Formula; Symmetry; Method; Result; experiment
Ti16GaSi31; C2; r2SCAN; "mass density 4.20 g cm⁻³; energy above the lowest-energy combination of other phases 33 meV atom⁻¹; cohesive energy Ec 5.15 eV per atom; electronic DOS g(EF) 0.37 per eV per atom"; -
Nb2CaO4; Pbcm; r2SCAN; "mass density 5.47 g cm⁻³; energy above the lowest-energy combination of other phases -80 meV atom⁻¹; cohesive energy Ec 6.69 eV per atom"; -
Ti4MgCa23O32; Cmmm; r2SCANh; "mass density 3.33 g cm⁻³; energy above the lowest-energy combination of other phases 27 meV atom⁻¹"; -
stephanite (Ag5SbS4); -; r2SCAN; "mass density 6.17 g cm⁻³; energy above the lowest-energy combination of other phases 8 meV atom⁻¹; cohesive energy Ec 3.05 eV per atom"; density 6.25 g/cm³ (stephanite, specific gravity of mineral)
ZrHg3; Pm-3m; r2SCAN; "mass density 13.44 g cm⁻³; energy above the lowest-energy combination of other phases 6 meV atom⁻¹; cohesive energy Ec 1.88 eV per atom; electronic DOS g(EF) 0.80 per eV per atom"; -
ReHg3Mg8S12; P1; r2SCAN; "mass density 4.04 g cm⁻³; energy above the lowest-energy combination of other phases 207 meV atom⁻¹; cohesive energy Ec 3.45 eV per atom"; -
CrCoAs; P-62m; r2SCAN; "mass density 7.74 g cm⁻³; energy above the lowest-energy combination of other phases 47 meV atom⁻¹; cohesive energy Ec 3.92 eV per atom; electronic DOS g(EF) 0.37 per eV per atom"; -
chalcopyrite GaSb0.5As0.5; -; r2SCAN+rVV10; "mass density 5.51 g cm⁻³; energy above the lowest-energy combination of other phases 17 meV atom⁻¹; cohesive energy Ec 3.29 eV per atom"; -
Tb4Co2C3; P2/m; r2SCAN; "mass density 8.15 g cm⁻³; energy above the lowest-energy combination of other phases -23 meV atom⁻¹; electronic DOS g(EF) 0.37 per eV per atom"; -
Li9V5Si2O16; P-1; r2SCAN+U; "mass density 3.84 g cm⁻³; energy above the lowest-energy combination of other phases 46 meV atom⁻¹"; -
Rh48W23Ti; Pm; r2SCAN; "mass density 14.89 g cm⁻³; energy above the lowest-energy combination of other phases 3 meV atom⁻¹; cohesive energy Ec 6.52 eV per atom; electronic DOS g(EF) 0.39 per eV per atom"; -
PdSbO4; Cmmm; r2SCAN; "mass density 6.98 g cm⁻³; energy above the lowest-energy combination of other phases 34 meV atom⁻¹; cohesive energy Ec 4.02 eV per atom; electronic DOS g(EF) 0.19 per eV per atom"; -